Calculated properties

compound, symmetry, case, method, remark, result
orthorhombic Si₂CGe, Fmm2, "(100) facet, d_slab = 3.5 Å", HSE06, doubtful: it includes the strain energy of another functional's geometry, specific surface energy 1.17 J/m²
hexagonal PtAs, P6₃/mmc, -, r2SCAN+D3(BJ), -, computed bandgap 0.00 eV
monoclinic YScIn₂N₄, P2₁/m, "(010) facet, d_slab = 6.6 Å", PBEsol, -, specific surface energy 1.97 J/m²
monoclinic Hf₃Ta₂S₆Se₄, Cm, -, rev-vdW-DF2, -, cell volume per atom 21.9 Å³/atom
L12 TiPt3, Pm-3m, "Ge substituting for Pt, 1 in 24", BEEF-vdW, doubtful: it includes the strain energy of another functional's geometry, substitution energy E_sub 1.88 eV
RhIrB2O6, R-3, -, r²SCAN, -, a-axis lattice constant 4.669 angstrom; c lattice constant 14.49 angstrom
BaCu2O4, I41/a, "neutral Ba vacancy, 28-atom cell", r²SCAN, -, average nearest-neighbor outward relaxation at the defect site 0.021 angstrom; greatest distance moved by any host atom 0.209 angstrom
Pb3SnSe3Te, Amm2, "Na substituting for Pb (next to 4 Se and 2 Te), 1 in 12", PBEsol, -, substitution energy E_sub -0.62 eV